Simulation summary

We ran TASK on substitutional W on the Sn site (WSn) in berndtite (tin disulfide) [P-3m1] (on 1 of 9 sublattice sites) and found that its total spin magnetic moment of the cell is 2 μB and its highest spin magnetic moment among all atomic sites is 1.346 μB.
We ran HSE06 on substitutional Pb on the Sn site (PbSn) in CuSn2 [Fm-3m] (on 1 of 16 sublattice sites) (remark: doubtful) and found that its D(E) averaged from about 0.4 eV below to about 0.4 eV above EF is 0.422 states/eV per atom.
We ran r²SCAN on Ta4Pt4AlIn3 [P-43m] and found that its volume is 19.6 A^3/atom.
We ran r²SCAN on the (001) MnP-type RhSb surface (12.6-Å-thick slab) and found that its theoretical band gap is 0.00 eV.